First-principles data

[GGA-PBEsol] CaNbRh2 [P4/mmm], (110) surface, 8.9 Å film: surface energy = 1.45 J/m²
[GGA-PBEsol] CuUAs2(100) surface [#129], 5.9-Å-thick slab: surface energy = 1.47 J/m²
[r2SCAN+D3(BJ)] ordered Cs0.2Rb0.8Br(110) surface [#139], 13.9-Å-thick slab: surface energy = 0.16 J/m²
[r²SCAN] In4La3Mg2(010) surface [#12], 7.4-Å-thick slab: surface energy = 0.99 J/m²
[HSE03] NbPtGe [P21/m], (010) surface, 7.8 Å film (remark: doubtful: it includes the strain energy of another functional's geometry): surface energy = 1.95 J/m²
[HSE] Zn4AgNi(100) surface [#12], 8.6-Å-thick slab (remark: doubtful: it includes the strain energy of another functional's geometry): surface energy = 0.93 J/m²
[PET-OMat-S (machine-learned potential)] CaPt6B2 [P6/mmm], (10-11) surface, 7.2 Å film: surface energy = 1.50 J/m²
[HSE] Tl2RbF7(100) surface [#65], 10.3-Å-thick slab: surface energy = 0.23 J/m²
[GGA-PBEsol] GaCoFeSi(110) surface [#216], 3.9-Å-thick slab: surface energy = 1.79 J/m²
[GGA-PBEsol] CuAl(010) surface [#11], 8.0-Å-thick slab: surface energy = 1.52 J/m²
[WC] Sc4Ru2PdGa [R-3m], (11-20) surface, 4.5 Å film (remark: doubtful: it includes the strain energy of another functional's geometry): surface energy = 1.60 J/m²
[HISS+SOC] SnPb4S4Se(010) surface [#44], 5.9-Å-thick slab (remark: doubtful: it includes the strain energy of another functional's geometry): surface energy = 0.02 J/m²
[r²SCAN] C40 tantalum digermanide(0001) surface [#181], 9.0-Å-thick slab: surface energy = 1.85 J/m²
[MS1] KCN6O2(010) surface [#2], 12.1-Å-thick slab (remark: doubtful: it includes the strain energy of another functional's geometry): surface energy = 0.09 J/m²
[MEAM (force field)] Pd3Mo(100) surface [#139], 7.7-Å-thick slab: surface energy = 1.90 J/m²
[optB86b-vdW] SnIrSe(001) surface [#14], 8.9-Å-thick slab (remark: doubtful: it includes the strain energy of another functional's geometry): surface energy = 1.21 J/m²
[Stillinger-Weber (force field)] ZnHg2S3(100) surface [#36], 12.1-Å-thick slab: surface energy = 0.69 J/m²
[HSE] In3Cu(010) surface [#11], 3.9-Å-thick slab (remark: doubtful: it includes the strain energy of another functional's geometry): surface energy = 0.80 J/m²
[mBEEF] Al3Y2Si2(001) surface [#12], 6.4-Å-thick slab (remark: doubtful: it includes the strain energy of another functional's geometry): surface energy = 1.11 J/m²
[PET-MAD-S 1.6 (machine-learned potential)] Mg5Se4Te [I-4m2], (100) surface, 4.3 Å film: surface energy = 0.42 J/m²
[HISS] BaAu2GaAl [P4/nmm], (100) surface, 4.6 Å film (remark: doubtful: it includes the strain energy of another functional's geometry): surface energy = 0.73 J/m²
[LDA] Cu2MnMgS4(100) surface [#121], 13.3-Å-thick slab (remark: doubtful: it includes the strain energy of another functional's geometry): surface energy = 0.97 J/m²
[r2SCAN+SOC] Sr2Au3Al6 [P-62m], (10-10) surface, 13.7 Å film (remark: doubtful: it includes the strain energy of another functional's geometry): surface energy = 1.03 J/m²
[MACE-MPA-0 (machine-learned potential)] Ga2Rh2Ge(10-10) surface [#164], 10.7-Å-thick slab: surface energy = 1.33 J/m²